Computed values

Calculations on W3NbC4 [P4/mmm] with WC yield a near-Fermi-level density of states (DOS, window half-width ≈ 0.2 eV) of 0.488 states/eV per atom.

With rVV10, we obtain for Ir2N [P63/mmc, hexagonal] a near-Fermi-level density of states (DOS, window half-width ≈ 0.2 eV) of 0.943 states/eV per atom.